| compound | space group | case | experiment | functional | remark | result |
|---|---|---|---|---|---|---|
| AgPd₂B | R3m, #160 | neutral point defect Va_Pd (site 2 of 2), 28-atom cell, from the pure elements | - | DFT (r2SCAN) | - | defect formation energy 1.90 eV |
| PdPt₈Ca₂Sr | C2/m, #12 | neutral point defect Pd_Pt (7-fold site), 36-atom cell, from the pure elements | - | hybrid DFT (HSE06) | doubtful: it includes the strain energy of another functional's geometry | defect formation energy 0.29 eV |
| ordered Zr₀.₂₅Ti₀.₇₅Au | P4mm, #99 | neutral point defect Va_Zr, 32-atom cell, from the pure elements | - | DFT (PBEsol) | - | defect formation energy 3.05 eV |
| NbRu2RhAl2 | P4mm | (110) surface, 8.6 Å film | - | MACE-MPA-0 (machine-learned potential) | - | surface energy 2.05 J/m² |
| Sn₄NiPd | P2₁/c, #14 | (010) slab, 13.9 Å film | - | DFT (PBEsol) | - | surface energy 0.80 J/m² |
| MgBa₅ | C2/m, #12 | (100) slab, 13.6 Å film | - | DFT (PBEsol) | - | density of states within about 0.2 eV of the Fermi level 1.642 states/eV per atom |
| potassium hydrosulfide (KHS) | Cmcm, #63 | (100) slab, 7.0 Å film | - | DFT (r2SCAN) | - | electron affinity 0.97 eV |
| ilmenite-type ZnTiO3 | R-3 | Ir substituting for Ti, 25% Ir | - | optB88-vdW | - | net spin moment of the cell 0.997 μB; largest spin moment on one atom 0.574 μB |
| Ga₂In₄As₃Sb₃ | Pm, #6 | - | - | DFT (LDA) | - | density of states within about 0.4 eV of the Fermi level 0.083 states/eV per atom |
| bismuth dioxide (BiO₂) | P-1, #2 | point defect Re_Bi (6-fold site), 1 in 12 | undoped BiO2 (monoclinic, C2/c): optical gap = 2.0 eV (powder, UV-Vis diffuse reflectance) | DD-PBE0 | doubtful | calculated widest gap near the Fermi level 1.147 eV |
| Al2Se3 | I41md | Zn substituting for Al, 1 in 16 | - | DFT (r2SCAN) | - | lattice constant a 7.071 Å; lattice constant c 11.14 Å; mean distance from the doped site to its 4 nearest neighbours 2.475 Å; change in volume per atom -0.004 % |
| ZnY₄N₃ | P6₃/mmc, #194 | neutral point defect Va_Zn, 48-atom cell | - | DFT (r2SCAN) | - | density of states within about 0.4 eV of the Fermi level 0.384 states/eV per atom |